First-principles data

Q: What does HSE06 (partly with r2SCAN force constants) + T-matrix and Boltzmann transport give for an interstitial Ni atom (Ni_{i}) in 4H-silicon carbide (P63mc) (4H, Q = +1, 1 unpaired e⁻, carrier–phonon scattering omitted, trace/3 of the tensor) (remark: the same calculation in r2SCAN missed its lab check on dopants that give free carriers; the defect's scattering is probably a little low; leaves out scattering by the defect's spin or reorientation; rough, as it's largely extrapolated to long waves; rough, as its electronic state depends on the k-points)?
A: The lattice part of the thermal conductivity at 300 K with 1 × 10²¹ defects per cm³ is 67.7 W/(m K).

Q: What does HSE06 (partly with r2SCAN force constants) + T-matrix and Boltzmann transport give for a Ga substitutional on Si (GaSi) in β-silicon nitride (charge state q = 0, spin S = 1/2, defect density 1×10²⁰ cm⁻³) (remark: the same calculation in r2SCAN missed its lab check; leaves out scattering by the defect's spin or reorientation; may not be converged in the phonon mesh; this method makes the pure crystal's conductivity far too high)?
A: The 300 K lattice thermal conductivity k⊥c is 64.5 W/(m K) and the lattice thermal conductivity along the c axis at 300 K is 112 W/(m K).